Q: What does r2SCAN molecular dynamics give for the recoil ejection of Br from the surface of initially bare amorphous HfO2, then modified (O replaced by 2 Br: 0.8 per nm²) (kick along the outward normal to the Br atom, which has 2 Br-Hf bonds to the surface and lies 0.40 Å below the highest atom, 1.19 nm² cell at 0 K, one trajectory after a recoil of 6.696 eV) (remark: the fragment may still share charge with the slab where its flight was stopped; a learned potential made the glass)?
A: The force pulling the Br back (at 116.64 fs) is 0.64 eV/Å and the force pulling the Br back (at 140.64 fs) is 0.40 eV/Å.